Computed values

* tetragonal Rb$_2$KPdF$_6$ (I4/m): HSE03 average DOS within approximately ±0.4 eV of the Fermi level 0.279 states/eV per atom
* SrGaSi (I41md), neutral C interstitial, 30-atom cell, from the pure elements: DFT-r2SCAN formation enthalpy 1.7 eV
* tetragonal Ti$_2$In (I4/mmm), zirconium atom occupying a titanium lattice site, substituted fraction x = 1/18: AM05 (remark: doubtful: it includes the strain energy of another functional's geometry) substitution energy 0.2 eV
* Sn2Se3Te (Pm), neutral Te-on-Sn antisite (next to 5 Se and 1 Te), 24-atom cell, from the pure elements: r2SCAN+D3(BJ) formation enthalpy 1.2 eV
* monoclinic CaSe$_2$O$_5$ (calcium pyroselenite) (C2/c), (001) face, slab thickness = 10.7 Å: r2SCAN+D3(BJ) CBM depth below vacuum 3.0 eV
* monoclinic SrHOI (C2/m), lanthanum atom occupying a strontium lattice site, substituted fraction x = 1/8: DD-r2SCANH theoretical widest band gap in the vicinity of the Fermi level 4.601 eV, theoretical HOMO-LUMO energy gap ΔE$_{HL}$ 1.632 eV, net spin magnetic moment per cell 1 μ_B, largest atomic spin magnetic moment 0.428 μ_B
* orthorhombic MnCrAlO$_4$ (Imma): DFT-HSE06 theoretical widest band gap in the vicinity of the Fermi level 3.755 eV, theoretical HOMO-LUMO energy gap ΔE$_{HL}$ 3.755 eV, largest atomic spin magnetic moment 4.222 μ_B
* orthorhombic GeS$_2$ (germanium disulphide) (Fdd2), (010) face, slab thickness = 20.7 Å: DFT-PBEsol theoretical lowest direct bandgap 1.691 eV